Simulation summary

Ag on Si's site next to interstitial H in diamond cubic Si (Fd-3m) (charge +1, spin 1/2, about C1 symmetry) was studied in PBEsol on HSE06 geometries, where its combined contribution of all silver atoms to the net spin magnetisation equals 0.11 electrons, its combined contribution of all hydrogen atoms to the net spin magnetisation equals 0.02 electrons and its combined contribution of all silicon atoms to the net spin magnetisation equals 0.87 electrons.